DFT results

Within a search for surface states (r2SCAN), AlSiTe (space group R-3m, #166) is found to have a computed intrusion of empty surface bands into the bulk gap of 0.00 eV, a computed energy by which filled surface states extend into the bandgap of 0.00 eV and a computed total in-gap energy width of surface states of 0.00 eV.
Within DFT (r2SCAN), the (112) surface of Hf4CuGe4 (space group C2/m) is found to have a WF of 4.27 eV.
The P_i defect in ordered CdTe0.2Se0.8 (space group P3m1, #156) was studied in r2SCAN+rVV10, where its binding energy of an extra phosphorus atom to the host lattice equals -2.27 eV, its relaxation volume of one P interstitial equals 14.6 Å3 and its change in total magnetic moment of the cell on adding one P atom equals 1 μ_B.
Within DFT (r2SCAN), Ta4WSi3 (space group I4/mcm) is found to have a net spin moment of 0.00 μB per atom.
Within DFT (r2SCAN), a (101)-oriented NbNiP surface (space group Pnma, #62) (spin-restricted) is found to have a WF of 4.83 eV.
LiCu4Au3 (space group P4/mmm) was studied in DFT (r2SCAN), where its E_f equals -0.11 eV atom⁻¹.
Within DFT (r2SCAN), the N_i defect in palladium(II) metaarsenate (space group P-31m, #162) is found to have a relaxation volume of one N interstitial of 13.5 Å3 and a change in total magnetic moment of the cell on adding one N atom of 1 μ_B.
Within DFT (r2SCAN), tristrontium aluminate (space group R-3c, #167) is found to have an incompressibility of 103 GPa.
Within DFT (r2SCAN), delafossite CuO2Rh (space group R-3m, #166) is found to have a volumetric mass density of 7.04 g/cm³, an energy relative to the most stable decomposition products of -36 meV per atom and an atomization energy per atom of 4.56 eV atom⁻¹.
Within DFT (r2SCAN), Li3HoP2 (space group P-3m1) is found to have a V/N of 15.9 A^3/atom.
GaGdNi2 (space group Pmma, #51) was studied in r2SCAN+rVV10, where its crystal elongation from the Wulff construction equals 1.11, its degree of flatness of the equilibrium particle shape equals 1.49, its surface area fraction of the dominant form on the equilibrium crystal shape equals 35 %, its ⟨γ⟩_Wulff equals 1.624 J m-2, its E_f of a 5 nm nanoparticle equals -0.315 eV atom⁻¹ and its sphericity (Wulff construction) equals 0.91.
Within r2SCANh, AsIr6O36Y17 (space group P1, #1) is found to have a V/N of 13.3 A^3/atom.
Within DFT (r2SCAN), the (001) surface of W2AlSi3 (space group P4mm) is found to have a specific surface energy of 2.24 J m-2.
Within RPBE, a (110)-oriented HfSeTa surface (space group P4/nmm, #129) (slab: large) is found to have an O adsorption energy (RPBE) of -2.34 eV.
Co5Ge2Mn (space group I4/mmm, #139) was studied in DFT (r2SCAN), where its incompressibility equals 169 GPa.
Within RPBE, CaGa2Ni3 (space group P6/mmm, #191) (remark: +1.28 eV and +2.03 eV on other faces) is found to have a RPBE adsorption energy of H relative to that of S of 1.26 eV.